bare Ge(100), with buckled dimers (p(2×2)), surface Ge atom (bonded to 3 Ge, and to C of the adsorbate; 0.4 Å below the adsorbate-free surface's top heavy atom) beside intact adsorbed hexafluorobutadiene, coverage 0.78 per nm² / r2SCAN on r2SCAN+rVV10 geometries / Bader charge of Ge (ground state): 0.27 e / Bader charge of Ge (with the core hole, counting its charge): -0.01 e